Calculated properties

| Crystal | Symmetry | Case | Method | Remark | Result |
|---|---|---|---|---|---|
| Rh2Al5 | P63/mmc, no. 194 | isolated Sr solute atom | r²SCAN | it replaces Al | ΔH_sol at saturation 2.26 eV; solute relaxation volume 17.3 Å³ per solute atom |
| Hf3AlN | Cmcm, no. 63 | isolated Cu solute atom | r²SCAN | it replaces Al | ΔH_sol at saturation 0.26 eV; solute relaxation volume -2.6 Å³ per solute atom |
| Ru9Zn7Sb8 | Fm-3m, no. 225 | isolated Al solute atom | r²SCAN | it replaces Zn | ΔH_sol at saturation 0.17 eV; solute relaxation volume 0.7 Å³ per solute atom |
| four-layer hexagonal BaRuO3 | - | dilute carbon atom occupying an oxygen lattice site (C_O) | r²SCAN | - | ΔH_sol at saturation 3.31 eV; solute relaxation volume 3.5 Å³ per solute atom |
| B1 ZrN | - | dilute magnesium atom occupying a zirconium lattice site (Mg_Zr) | r²SCAN | - | ΔH_sol at saturation 0.20 eV; solute relaxation volume -2.7 Å³ per solute atom; strongest impurity–vacancy binding energy (vacancy on a neighbouring site) -0.10 eV |
| filled β-Mn-type Mo3Pd2N | - | isolated V solute atom | r²SCAN | it replaces Mo | ΔH_sol at saturation 0.95 eV; solute relaxation volume -2.0 Å³ per solute atom |
| tetragonal Mo2N | - | dilute yttrium atom occupying a molybdenum lattice site (Y_Mo) | r²SCAN | - | ΔH_sol at saturation 2.03 eV; solute relaxation volume 8.5 Å³ per solute atom |
| Ti4Ge3Si | P21/m, no. 11 | dilute boron atom occupying a silicon lattice site (B_Si) | r²SCAN | - | ΔH_sol at saturation 1.42 eV; solute relaxation volume -8.2 Å³ per solute atom |
| Ni3Sn4 | C2/m, no. 12 | isolated Ta solute atom | r²SCAN | it replaces Sn | ΔH_sol at saturation 1.14 eV; solute relaxation volume -4.8 Å³ per solute atom |
| ZrCuSiAs | P4/nmm, no. 129 | isolated In solute atom | r²SCAN | it replaces Si | ΔH_sol at saturation 1.48 eV; solute relaxation volume 8.1 Å³ per solute atom |
| CsCl-type MnNi | - | isolated Si solute atom | r²SCAN | it replaces Mn | ΔH_sol at saturation 0.74 eV; solute relaxation volume -3.6 Å³ per solute atom |
| antiperovskite Mn3CuN | Pm-3m, no. 221 | isolated Si solute atom | r²SCAN | it replaces Cu | ΔH_sol at saturation 1.65 eV; solute relaxation volume 1.8 Å³ per solute atom; solute magnetic moment -0.2 μB |
| CoNiSi4 | P4/mmm, no. 123 | isolated Mn solute atom | r²SCAN | it replaces Co | ΔH_sol at saturation 0.62 eV; solute relaxation volume 4.4 Å³ per solute atom; solute magnetic moment 1.5 μB |
| NiPtZn3Sn2 | P63/mmc | dilute Y solute | r²SCAN | it replaces Sn | ΔH_sol at saturation 1.08 eV; solute relaxation volume 6.3 Å³ per solute atom |
| SrCuBi | P63/mmc, no. 194 | isolated La solute atom | r²SCAN+rVV10 | it replaces Sr | ΔH_sol at saturation 0.89 eV; solute relaxation volume -5.2 Å³ per solute atom |
| D019 Co3Pt | P63/mmc, no. 194 | isolated Sb solute atom | r²SCAN | it replaces Pt | ΔH_sol at saturation 1.33 eV; solute relaxation volume 4.6 Å³ per solute atom |
| NbP | I41md, no. 109 | isolated Ca solute atom | r²SCAN | it replaces Nb | ΔH_sol at saturation 2.97 eV; solute relaxation volume 11.1 Å³ per solute atom |
| NaLuPd6O8 | Pm-3, no. 200 | isolated Ti solute atom | r²SCAN | it replaces Lu | ΔH_sol at saturation 2.29 eV; solute relaxation volume -2.0 Å³ per solute atom |
| D03 Cu3Al | - | isolated W solute atom | r²SCAN | it replaces Cu | ΔH_sol at saturation 1.69 eV; solute relaxation volume 7.0 Å³ per solute atom |
| CuAu-I-type MnIr | - | isolated Ga solute atom | r²SCAN | it replaces Ir | ΔH_sol at saturation -0.39 eV; solute relaxation volume 2.3 Å³ per solute atom |
| 1T-TiTe2 | P-3m1, no. 164 | isolated Al solute atom | r²SCAN+rVV10 | it replaces Ti | ΔH_sol at saturation 0.62 eV; solute relaxation volume 5.6 Å³ per solute atom |
| Ir3Se8 | R-3, no. 148 | isolated Si solute atom | r²SCAN | it replaces Se | ΔH_sol at saturation -0.15 eV; solute relaxation volume -4.0 Å³ per solute atom |
| Ti4ON3 | Pm-3m, no. 221 | isolated Si solute atom | r²SCAN | it replaces Ti | ΔH_sol at saturation 3.56 eV; solute relaxation volume -2.4 Å³ per solute atom |
| Ti2AlC MAX phase | P63/mmc | dilute O solute on C's site | r²SCAN | - | ΔH_sol at saturation -0.14 eV; solute relaxation volume -5.1 Å³ per solute atom |